First-principles data

When Cs2NaGa3F12 (space group R-3m) is calculated with r²SCAN, the mean electron mass is 0.54 electron masses.
When Cs3TlFe2Cl8 (space group C2) is calculated with r2SCAN+U+rVV10, the energy above hull is 58 meV/atom, the density is 3.66 g/cm³ and the formation energy with spin-orbit coupling is -1.658 eV/atom.
We ran r2SCAN+rVV10 on monoclinic potassium scandium plutonium sulfide K2Sc2PuS6 (space group C2/m) and found that its mean Bader basin volume (K) is 21.5 Å³, its mean Bader basin volume (Sc) is 10.2 Å³, its mean Bader basin volume (Pu) is 18.4 Å³ and its mean Bader basin volume (S) is 32.1 Å³.
When hexagonal Pa-Pt-Be compound PaPtBe (space group P63/mmc) is calculated with r²SCAN, the resistivity times mean free path along worst axis is 29.4 ×10⁻¹⁶ Ω m² and the spin polarisation of current is 1 %.
We ran r²SCAN on triclinic MnAl2Se3S (space group P1) and found that its hole mass (at 15° from [1−1−1]) is 1.4 m_e, its hole mass (at 22° from [110]) is 4.0 m_e and its hole mass (at 13° from [101]) is 6.9 m_e.
When orthorhombic NiPO4 (space group Pnma) is calculated with r2SCAN+U, the field gradient Vzz (Ni) is 1.76 ×10²¹ V/m², the field gradient's asymmetry (Ni) is 0.47, the quadrupole coupling size (Ni) is 6.89 MHz, the highest NQR line (Ni) is 3.57 MHz, the field gradient Vzz (P) is 1.75 ×10²¹ V/m² and the field gradient's asymmetry (P) is 0.54.
When tetragonal calcium magnesium molybdenum oxide CaMgMo2O8 (space group I-4m2) is calculated with r2SCAN + spin-orbit coupling, the valence spin splitting is 0.00 meV and the conduction spin splitting is 0.00 meV.
When monoclinic Ti-Co-Pd compound TiCoPd (space group C2/m) is calculated with r²SCAN, the log moment slope with log volume is 1.27 and the hydrostatic bulk modulus is 167 GPa.
We ran r²SCAN on tetragonal Sc-Ti-Al compound Sc2TiAl (space group P4/mmm) and found that its absorption of a small sphere in water (400 to 700 nm) is 19 μm²/μm³ and its absorption of a small sphere in water (700 to 1350 nm) is 4.6 μm²/μm³.
We ran r²SCAN on hexagonal Mg-Ag compound Mg4Ag5 (space group P63/mcm) and found that its mean Bader charge (Mg) is 1.54 e and its mean Bader charge (Ag) is -1.23 e.
We ran r²SCAN on BiZrS2 (space group R-3m) and found that its resistivity times mean free path along worst axis is 19.1 ×10⁻¹⁶ Ω m².
We ran r²SCAN on tetragonal europium osmium rhodium silicide EuOsRhSi2 (space group I-4m2) and found that its absorption of a small sphere in water (400 to 700 nm) is 17 μm²/μm³ and its absorption of a small sphere in water (700 to 1350 nm) is 7.7 μm²/μm³.